1. uncovered (0001) face of ruthenium, surface Ru atom (bonded to 9 Ru, and to O of the adsorbate; level with the adsorbate-free surface's top heavy atom; one of 2 alike) beside intact adsorbed hexafluoroacetylacetone (enol), coverage 0.99 per nm²: r2SCAN ΔSCF on r2SCAN+rVV10 geometries (remark: its lab check passed, but had no case like this) binding energy of the Ru 3d5/2 photoemission line (zero at the Fermi level, calibrated using one measured line) 279.73 eV, Ru 3d5/2 BE shift from the substrate signal -0.27 eV, initial-state contribution to the substrate-referenced ruthenium 3d5/2 binding-energy shift -0.19 eV, final-state term of ΔEB(Ru 3d5/2) relative to the substrate peak -0.08 eV